DFT results

HfWO5 (Pmn21), -0.5% uniaxial strain along [001]
functional: r²SCAN
electron effective mass: 0.79 electron masses